Simulation summary

crystal; space group; case; method; remark; result
gaseous Al; -; name: aluminium atom; ωB97M-V//ωB97X-D3(BJ); not checked against measurements; electron affinity E(optimized neutral) − E(optimized anion) 0.32 eV
gas-phase protolysis WOCl4 + (CH3)3CNH2 → WO((CH3)3CNH)Cl3 + HCl; -; -; PW6B95-D3(BJ)//ωB97X-D3(BJ); the same calculation in ωB97M-V missed its lab check on transition metals' reaction enthalpies; H(products) − H(reactants) at 298 K -18.0 kJ mol⁻¹
TaH(ads) + H(ads) → Ta(ads) + H2(ads) on Si-terminated TaSi2(10-12); -; -; rev-vdW-DF2; "this method puts whole depositions too far uphill; the surface itself rearranges"; energy of reaction with all species adsorbed separately 0.90 eV
hexagonal silicon carbide (SiC); No. 186; tin occupying the silicon site at a fault with the (4,1) stacking sequence on the (0001) plane, 4H, Zhdanov symbol read toward the Si-face, q = 0, referenced to its hexagonal site in bulk; PBEsol on rescaled r2SCAN geometries (VASP); not checked against measurements; "segregation energy in a cubic-stacked layer 0.3 Å from the fault centre towards the cation face 0.041 eV; relative energy of the site in a cubic-stacked layer 2.2 Å from the fault centre towards the anion-terminated face 0.039 eV; relative energy of the site with local hexagonal stacking 2.8 Å from the fault midplane on the cation-face side -0.001 eV"
gas-phase reaction InH2(OiPr) → InH2(OH) + propene; -; -; CCSD(T)//PBE0-D3(BJ); not checked against measurements; enthalpy of activation at 298 K (one step) 254.1 kJ mol⁻¹
tetragonal hafnium silicate (HfSiO4); No. 141; vacancy on the silicon sublattice (V(Si)), overall spin moment 2 μB when the defect charge is -2, 1 μB when it is -3; DD-r2SCAN; "one charge is never the lowest (negative U); the spin is unsure; such barriers missed their lab check, and real ones can be far lower"; "Marcus barrier height for electron trapping at the defect with charge -2 1.57 eV; Marcus hole-capture barrier, q = -3 0.54 eV"
In-Ga-Zn oxide (amorphous, 1:3:2 metal atomic ratio); -; "O atom (bonded to 1 In, 1 Ga and 2 Zn; 2.45 Å from the defect) at an O vacancy (charge +2; the missing O was bonded to 2 In and 2 Zn; nearest metals In at 2.0 Å, In at 2.2 Å, Zn at 2.7 Å, Zn at 3.2 Å and Zn at 3.7 Å)"; HSE06 on r2SCAN geometries; "such values missed their lab check; a learned potential made the glass; the sign means little, as η is near 1"; ¹⁷O quadrupole coupling C_Q (eQV_zz/h) -3.57 MHz
In-Ga-Zn oxide (amorphous, 1:4:1 metal atomic ratio); -; "O atom (neighbours Ga at 1.95 Å (which has 3 O), Ga at 1.96 Å (4 O), In at 2.20 Å (5 O), Zn at 2.20 Å (5 O); 2.54 Å from the defect) at an O vacancy (charge +1; the missing O was bonded to 1 In, 2 Ga and 1 Zn; nearest metals Ga at 1.7 Å, Zn at 2.0 Å, Ga at 2.3 Å, In at 2.4 Å and Ga at 3.5 Å)"; LAK on r2SCAN geometries; "a learned potential made the glass; this form is never the stable one in HSE06"; "l = 0 component of the spin population in the atom's PAW augmentation sphere 0.006 electrons; on-site p spin magnetisation within the PAW radius 0.060 electrons"
the aqueous cleavage of the Ge-Si bond of GeH(OH)2-SiH3 (a cluster model of SiGe) by water; -; 3 further explicit waters, in pure water, direct path with no adduct; DLPNO-CCSD(T)/CBS//B3LYP-D4 plus ωB97M-V/SMD solvation; "this method missed its lab check; in ωB97M-V/SMD it lies below a neighboring minimum, so is no barrier from that side"; relative Gibbs energy of TS2 (2 H transfers, 25 °C, separated reactants = 0) 167.5 kJ mol⁻¹
single Ti_Si defect 2.5 Å beneath the Si-terminated t-WSi2(112) surface; -; -; r2SCAN+rVV10 on rescaled rev-vdW-DF2 geometries; the same calculation in rev-vdW-DF2 missed its lab check on pure metals; "substitution energy of Ti for Si relative to bulk Ti and bulk Si 0.13 eV; impurity segregation energy, E(this site) − E(same site type 4.4 Å deep) -0.45 eV"
a free-standing (111) film of 2 cation layers cut from rhombohedral (R3) HfO2; -; indexed on a 5.1 × 5.1 × 5.1 Å cell, bare, faces named by its polarization as cut; HSE06 on r2SCAN+rVV10 geometries; "not checked against measurements; the film left that phase as it relaxed, and what it became depends on the search"; "slab energy in excess of the bulk crystal divided by the total area of both surfaces 0.994 J m-2; relative energy with the bulk monoclinic (P21/c) phase set to zero 894.4 meV per cation; ΔE_vac (P+ surface minus P− surface) 0.00 eV"
breaking of the germanium-hydrogen bond in Ge(GeH3)2(SiH3)-H (a molecular model of SiGe) by the F⁻ ion in water; -; direct mechanism with no adduct intermediate, 3 additional explicit waters, etchant concentration 1 mol/L; r2SCAN-D4/SMD//B3LYP-D4; this method missed its lab check; "Gibbs free energy of the reactant complex relative to the separated reactants at 25 °C 33.3 kJ mol⁻¹; ΔG‡ vs. separated reactants (Ge–F formation, Ge–H cleavage, H transfer, 25 °C) 157.2 kJ mol⁻¹; free energy of the product complex with respect to the isolated reactants at 25 °C 66.9 kJ mol⁻¹"
zinc telluride (ZnTe); -; yttrium replacing zinc (Y(Zn)); HSE06; "the carriers may be the host's own; this method missed its lab check"; highest stable charge state 1 e
electron-impact dissociative attachment of CrO2Cl2 gas forming CrO2Cl and Cl⁻; -; -; r2SCAN-D4//ωB97X-D3(BJ); "not checked against measurements; the double hybrid and the other functionals disagree"; thermochemical threshold at 0 K -0.16 eV
AlMe2Cl adsorbed on GaN(0001), with three F for every four top Ga atoms; -; coverage 0.95 per nm², intact; ωB97M-V//r2SCAN+rVV10; "not checked against measurements; the slab has an unscreened polarization field; at best metastable, as a reacted form is lower in r2SCAN+rVV10; a bond of the surface opens"; binding energy relative to ½ (Me2AlCl)2 in the gas phase (negative = more stable than the free molecule) -2.49 eV
In-Ga-Zn oxide (amorphous, 5:1:3 metal atomic ratio); -; In atom (bonded to 5 O at 2.08 to 2.24 Å), quenched structure 3, no defects; HSE06 on r2SCAN geometries; "such values missed their lab check, which had only other elements; a learned potential made the glass"; quadrupole coupling constant C_Q of ¹¹⁵In -215 MHz